dimerized Si(100)-(2×1) with one terminal Si-H bond per dimer atom, etch step (*Si)2SiI2 + HI(g) → (*Si)SiI3 + *SiH (HI breaking the Si-Si back bond; once the site has reacted with 1 HI), simulation box with 1.18 nm² in-plane area by HSE06-D3(BJ)//r²SCAN+rVV10 (remark: not checked against measurements) -> energy of adsorption before reaction (negative = favourable) -0.29 eV, energy of the product state with respect to the non-interacting reactants -0.57 eV
fluorinated α-Al2O3(0001) with 10.2 F/nm², ligand transfer F* + In(CH3)3 → CH3* + InF(CH3)2, which hands CH3 to a top Al atom (originally bonded to 2 O and 2 F), periodic surface cell, 1.37 nm² in area by r²SCAN+rVV10 (remark: not checked against measurements; the starting site has a lower form) -> adsorption energy of the reactant in the initial state, negative when bound -1.40 eV, energy change of reaction, separated reactants to products after desorption 0.36 eV, ΔE_rxn (separated reactants → adsorbed products, before desorption) -1.46 eV, E_des of the gaseous product 1.82 eV
(10-10) face of α-quartz SiO2 carrying 7.6 vicinal silanol groups per nm², etch step (*O)3Si(OH) + HCl(g) → (*O)2SiCl(OH) + *OH (HCl breaking the Si-O back bond), simulation box with 1.31 nm² in-plane area by HSE06-D3(BJ)//r²SCAN+rVV10 with a ωB97M-V cluster correction (remark: not checked against measurements) -> energy of adsorption before reaction (negative = favourable) -0.40 eV, energy of the product state with respect to the non-interacting reactants 1.08 eV
H-covered Ge(001)-2×1, reaction SiH3CH3(g) + H* → SiH2CH3* + H2(g) (exchange with a surface group; the two bonds swap partners) at a surface Ge atom, slab model with a 2.56 nm² lateral cell by RPBE//r²SCAN+rVV10 (remark: not checked against measurements) -> ΔE_ads before reaction (negative if bound) 0.20 eV, energy change on going from the separated reactants to the separated products -0.04 eV, ΔE_rxn from the separated reactants to the adsorbed products, prior to desorption -0.05 eV, product desorption energy 0.01 eV
β-Si3N4(0001) with 6.0 NH2 and 6.0 NH per nm², reaction N-SiCl3* + NH2 → N-SiCl2(NH2)* + Cl (ligand's substitution by a radical; following N-H* + SiCl4 → N-SiCl3* + HCl; the grafted Si is bonded to one NH of the surface), 1.50 nm² cell by r²SCAN+rVV10 (remark: not checked against measurements; the surface has already gained unpaired spins) -> ΔE_ads before reaction (negative if bound) -0.91 eV
bare (110)-oriented GaAs substrate, etch step *GaCl + Cl2(g) → *GaCl-Cl + Cl (on 1 As), where Cl is shared with Ga (Cl2 splitting its Cl-Cl bond; once the site has reacted with 1 Cl2), simulation box with 1.35 nm² in-plane area by rev-vdW-DF2//r²SCAN+rVV10 (remark: not checked against measurements) -> energy of adsorption before reaction (negative = favourable) -0.69 eV, energy of the product state with respect to the non-interacting reactants -2.19 eV
(10-10) surface of fluorinated wurtzite-type ZnO, 11.9 F atoms/nm², ligand transfer F* + BFCl2 → Cl* + BF2Cl, which hands Cl to a top Zn atom (originally bonded to 4 F and 1 O), periodic surface cell, 1.34 nm² in area by RPBE//r²SCAN+rVV10 (remark: not checked against measurements; the surface is metastable, as it has a lower form) -> adsorption energy of the reactant in the initial state, negative when bound 0.08 eV, energy change of reaction, separated reactants to products after desorption -0.97 eV, ΔE_rxn (separated reactants → adsorbed products, before desorption) -0.79 eV, E_des of the gaseous product -0.19 eV
bare (10-10)-oriented AlN substrate, etch step CF4(g) → CF2 (on 1 N) + 2 F (each on 1 Al), with the surface's Al-N formed, and Al-N parted (CF4 breaking its C-F bond), simulation box with 0.93 nm² in-plane area by HSE06-D3(BJ)//r²SCAN+rVV10 (remark: not checked against measurements; crowded by its periodic images) -> energy of adsorption before reaction (negative = favourable) -0.28 eV, energy of the product state with respect to the non-interacting reactants -5.23 eV
unpassivated clean GaN(10-10) surface, reaction NH3(g) → NH2* + H* (dissociative adsorption; NH2 goes to the In atom and H to the N atom) at two bonded surface atoms (bare In and bare N), slab model with a 1.32 nm² lateral cell by ωB97M-V//r²SCAN+rVV10 (remark: not checked against measurements) -> ΔE_ads before reaction (negative if bound) -1.70 eV, overall reaction energy, from the separated reactants to the product -2.18 eV
LaF3(0001), ligand transfer F* + Zn(C2H5)2 → C2H5* + ZnF(C2H5), which hands C2H5 to a top La atom (originally bonded to 9 F), 1.33 nm² cell by RPBE//r²SCAN+rVV10 (remark: not checked against measurements) -> adsorption energy of the reactant in the initial state, negative when bound 0.47 eV, energy change of reaction, separated reactants to products after desorption 2.10 eV, ΔE_rxn (separated reactants → adsorbed products, before desorption) 1.88 eV, E_des of the gaseous product 0.21 eV
clean GaSb(110), reaction AsH2C(CH3)3(g) → AsH2* + C(CH3)3* (dissociative adsorption; AsH2 goes to the Ga atom and C(CH3)3 to the Sb atom) at two bonded surface atoms (bare Ga and bare Sb), 1.58 nm² cell by HSE06-D3(BJ)//r²SCAN+rVV10 (remark: not checked against measurements) -> ΔE_ads before reaction (negative if bound) -1.25 eV, overall reaction energy, from the separated reactants to the product -1.29 eV
amorphous Si2N2O with 1.7 NH2, 3.4 OH and 3.4 NH per nm², etch step (*N)(*O)2Si(NH2) + HF(g) → (*O)2SiF(NH2) + *NH (HF breaking the Si-N back bond), at the Si that starts bonded to O at 1.63, O at 1.64, N at 1.71 and N at 1.72 Å, whose 1.72 Å bond breaks, 1.18 nm² cell by RPBE//r²SCAN+rVV10 (remark: not checked against measurements; one patch of a glass that a learned potential made; one site of one small amorphous model; the surface is metastable, as it has a lower form) -> energy of adsorption before reaction (negative = favourable) -0.61 eV